Simulation summary

crystal & symmetry & case & theory & largest lasting moment of a d shell in the paramagnet [μB] & largest instantaneous moment of a d shell [μB] & mass enhancement of the quasiparticles \\
\hline
Mo2WO8 & P-3m1 & two-dimensional (2D) nanosheet, N = 2 layers & PBEsol+DMFT & 0.120 & 1.599 & 1.077 \\